amorphous Ge38Te28Se34 (at.%)
functional: r²SCAN with HSE06's shift
remark: a learned potential made the glass
refractive index (1550 nm): 3.570

amorphous Ga6Ge14As18Se62 (at.%)
functional: r²SCAN with HSE06's shift
remark: a learned potential made the glass
refractive index (1550 nm): 2.605

amorphous Ge18Te47S35
functional: r²SCAN with HSE06's shift
remark: a learned potential made the glass
refractive index (1550 nm): 3.481

amorphous P15Se55Te30
functional: r²SCAN with HSE06's shift
remark: a learned potential made the glass
refractive index (1550 nm): 3.379

amorphous Ga16Ge45Se39 (at.%)
functional: r²SCAN with HSE06's shift
remark: a learned potential made the glass
refractive index (1550 nm): 3.952

amorphous Ge9Te80Se11
functional: r²SCAN with HSE06's shift
remark: a learned potential made the glass
refractive index (1550 nm): 4.396

amorphous Ge34As33Se33 (at.%)
functional: r²SCAN with HSE06's shift
remark: a learned potential made the glass
refractive index (1550 nm): 3.775

amorphous Ge20Se73S7 (at.%)
functional: r²SCAN with HSE06's shift
remark: a learned potential made the glass
refractive index (1550 nm): 2.400